We ran HSE06 ΔSCF on r2SCAN+rVV10 geometries on a surface O atom (bonded to 3 Hf, and to Ta of the adsorbate; 1.0 Å below the adsorbate-free surface's top heavy atom) beside the adsorbed product of the step O-H* + TaCl5 → O-TaCl4* + HCl on hydroxylated monoclinic HfO2(-111), with 2.3 terminal OH and 2.3 bridging OH per nm² (coverage 0.76 per nm²) (remark: its lab check passed, but had no case like this; the product may have lower forms) and found that its O 1s XPS binding energy referred to the vacuum level of the surface before adsorption and calibrated to a single measured peak is 535.54 eV and its ΔBE(O 1s) vs. the substrate peak is 0.35 eV.